Computed values

K2Al2SeS3 (space group P1) / DFT (r2SCAN) / static dielectric constant: 7.0
Ba1 O3 Pd1 (space group R-3, No. 148) / DFT (PBEsol) (remark: doubtful) / static dielectric constant: 17.1
NbGaF6 (space group R-3) / DFT (PBEsol) / static dielectric constant: 12.5
Cs2 F4 O2 Os1 (space group C2/m, No. 12), +1.2% uniaxial strain parallel to [001] / DFT (PBEsol) (remark: doubtful) / static dielectric constant: 8.8
Ca1 O3 Pd1 (space group R-3, No. 148) / DFT (PBEsol) / static dielectric constant: 12.0
barium calcium tungstate (space group Fm-3m, No. 225) / PBEsol+D3(BJ) / static dielectric constant: 36.9
Ga1 O1 P1 Se2 Te1 (space group P1, No. 1) / DFT (PBEsol) / static dielectric constant: 11.1
NaLiCuPS4 (space group I-4) / DFT (PBEsol) / static dielectric constant: 9.1
Mg2 S1 Se3 Zn2 (space group P3m1, No. 156), +1% uniaxial strain parallel to [11-20] / DFT (r2SCAN) / static dielectric constant: 8.2
monoclinic barium carbonate (space group P21/m, No. 11), P = 8 GPa / DFT (PBEsol) / static dielectric constant: 9.9; vs observed: BaCO3 (phase not stated) at ambient pressure: static permittivity = 8.53 (291 K, at 0.2 MHz)
rhombohedral potassium niobium oxide (space group R3m, No. 160), [11-20]–[1-100] shear strain: +4.5% / DFT (PBEsol) / static dielectric constant: 97.6; vs observed: unstrained KNbO3 (Amm2): static permittivity = 700 (293 K, approximate value)
aluminum antimonate (space group P2/c, No. 13) / DFT (PBEsol) / static dielectric constant: 11.6; vs observed: AlSbO4 (P42/mnm): static permittivity = 6.3 (ceramic, at 4 GHz)